- solid Sn(StBu)4, molecular crystal, space group P-421c, 2 formula units per primitive cell: rev-vdW-DF2 (remark: this method missed its lab check on differences between like compounds; melting and decomposition are ignored; this method overstates metal-organics' vapor pressures, on average over tenfold; this functional's sublimation energies depend on the pseudopotentials) log₁₀[p_vap(25 °C)/Pa] -6.8, log₁₀[p_vap(150 °C)/Pa] 0.3, log₁₀[p_vap(200 °C)/Pa] 2.1, log₁₀[p_vap(250 °C)/Pa] 3.5, equilibrium sublimation temperature at p = 1 Torr 474 K